First-principles data

Rb₂TiBr₂Cl₄ (space group I4/mmm) was studied in B3PW91 (remark: doubtful: it includes the strain energy of another functional's geometry), where its energy of mixing from Rb2TiBr6 and Rb2TiCl6 in the Fm-3m structure equals 1.362 meV/atom.
Rb2TiBr4Cl2 (space group I4/mmm) was studied in HSE06 (remark: doubtful: it includes the strain energy of another functional's geometry), where its energy of mixing from Rb2TiBr6 and Rb2TiCl6 in the Fm-3m structure equals 1.411 meV/atom.